Computed values

The band of the torsion of OH bonded to Si (one mode per cell) at the reacting site before the step O-HfCl3* + iPrOH → O-HfCl2(OiPr)* + HCl (earlier: HfCl4 binds at O-H and loses Cl as HCl) on α-cristobalite SiO2(101) with 4.9 single silanols per nm² (1.6 nm² cell) was studied in rev-vdW-DF2 (remark: not checked against measurements), where its infrared intensity (per cell, field normal to the surface) equals 2.9 km/mol. The band of the Si-N stretch of NH2 bonded to Si (2 modes per cell) at the reacting site before the step N-H* + SiMe2(NMe2)2 → N-SiMe(NMe2)2* + CH4 on β-Si3N4(0001) with 6.0 NH2 and 6.0 NH per nm² (1.5 nm² cell) was studied in DFT-PBEsol (remark: not checked against measurements; rough, from few k-points), where its infrared intensity (per cell, summed over both in-plane directions) equals 250 km/mol. Within rev-vdW-DF2, the band of the symmetric Ge-H stretch of GeH3 bonded to Si (one mode per cell) at the reacting site after the step Ge2H6(g) → GeH3* + GeH3* (at the two atoms of one dimer (bare Si and bare Sn)) on otherwise H-covered Si(001)-2×1 (2.4 nm² cell) (remark: not checked against measurements; the product may have lower forms) is found to have an infrared intensity (per cell, field normal to the surface) of 18 km/mol. Within rev-vdW-DF2, the band of the bend of SiH bonded to three Ru (the higher in wavenumber of 2 such; one mode per cell) at the reacting site after the step SiH3(NiPr2) → SiH3* + NiPr2* on bare Ru(0001) surface (1.0 nm² cell) (remark: not checked against measurements; the product may have lower forms) is found to have an infrared intensity (per cell, field normal to the surface) of 0.0 km/mol.